Computed values

1. Hf₆RhSb₂ [P6̄2m]: r2SCAN Tc (μ* = 0.10) 0.40 K, Tc (μ* = 0.16) 0.00 K